Simulation summary

| crystal | space group | system | functional | mean distance to the nearest neighbour [Å] | distance between the film's outermost nuclei [Å] | shortest distance between two atoms [Å] |
|---|---|---|---|---|---|---|
| VCo4Ga3 | I4/mmm, #139 | (100) surface plane, slab thickness = 6.0 Å | GGA-PBEsol | 2.392 | 4.511 | 2.345 |
| BaMgAg2In | I-4m2, #119 | (100) surface plane, slab thickness = 4.5 Å | r²SCAN | 2.891 | 2.697 | 2.747 |
| Hf2Ti2N3 | C2/m, #12 | (001) surface plane, slab thickness = 5.1 Å | r²SCAN | 2.077 | 3.403 | 1.977 |
| neptunium (Np) | P4/nmm, #129 | (100) surface plane, slab thickness = 6.8 Å | r²SCAN | 2.443 | 4.492 | 2.401 |